DFT results

Sr2LaSnO (P4/mmm) was studied in r2SCAN, where its C33 equals 117.6 GPa, its C44 equals 38.74 GPa, its ν_VRH equals 0.227, its longitudinal wave speed cL in a polycrystal equals 4.387 km/s, its aggregate shear-wave velocity VS equals 2.606 km/s and its Debye temperature derived from elastic moduli equals 287.8 K.
Within LDA, ordered Li3As0.5P0.5 (P-6m2, #187) is found to have a cell volume per atom of 14.5 Å³/atom.
LiCuAg2Cl4 (Amm2) was studied in DD-RSH-CAM, where its theoretical bandgap equals 4.18 eV.
In4TeSe2S (P3m1) was studied in rev-vdW-DF2 (remark: doubtful: the gap is so narrow that the bands may be crossed or inverted), where its theoretical bandgap equals 0.13 eV.
Within rSCAN, ordered Ti0.75Hf0.25C (Cmmm, #65) is found to have a theoretical bandgap of 0.00 eV.
Within SevenNet-l3i5 (machine-learned potential), MnCr5 (Cmmm, #65) is found to have a G_VRH of 77.15 GPa, a Young's modulus (Voigt–Reuss–Hill average) of 207.3 GPa, a ν_VRH of 0.343, a longitudinal wave speed cL in a polycrystal of 6.513 km/s, an aggregate shear-wave velocity VS of 3.182 km/s and a Debye temperature derived from elastic moduli of 472.3 K.
Within PBEsol, Sn3Bi2Se3Te3 (C2/m, #12) (+3% (010) biaxial strain) is found to have a DOS near EF (about ±0.4 eV) of 0.320 states/eV per atom, a strain energy of 17.20 meV atom⁻¹ and a mean in-plane normal stress in the tension-positive convention of 2.876 GPa.
Within HSE06, Ti4Mo3 (Cm, #8) (-1% (010) biaxial strain) is found to have a cell volume per atom of 15.8 Å³/atom.